First-principles data

crystal; space group; expt.; theory; remark; ΔH_f [eV atom⁻¹]
monoclinic TlAlCl₂F₄; No. 12; -; r2SCAN meta-GGA; -; -2.4
monoclinic ICl; No. 14; formation enthalpy -8.44 kcal/mol (α, 298 K); rVV10; -; -0.5
monoclinic Sc₂MoAlGa₂; No. 12; -; r2SCAN meta-GGA; -; -0.5
rhombohedral Sn₃Ge₃N₈; No. 166; -; r2SCAN meta-GGA; doubtful: two programs disagree under PBEsol; 0.1
tetragonal PbFe₂S₄; No. 87; -; r2SCAN meta-GGA; -; -0.5
In2AlGaB2P6; P1; -; GGA-PBEsol; -; -0.2
cubic TaMo; No. 227; -; HSE06 hybrid DFT; -; -0.1
MgCdSi2P4; I-4; -; PET-MAD-S 1.6 (machine-learned potential); -; -0.4
tetragonal TiAuZn₂; No. 123; -; GGA-PBEsol; -; -0.2
Sc2In2Al3N7; R3m; -; HSE06 hybrid DFT; doubtful: it includes the strain energy of another functional's geometry; -1.0
Ba2CaSeO6; Fm-3m; -; SCAN; -; -2.5
monoclinic PtGaF₆; No. 12; -; DFT-LDA; doubtful: it includes the strain energy of another functional's geometry; -1.9